formula & method & remark & electron-phonon resistivity ρ$_e$-ph at T = 295 K [μΩ·cm] & electron-phonon resistivity ρ$_e$-ph at T = 373 K [μΩ·cm] \\
\hline
B1 TaC & RPBE + Boltzmann transport & the same calculation in r2SCAN missed its lab check; the phonons aren't converged & 18.4 & 23.9 \\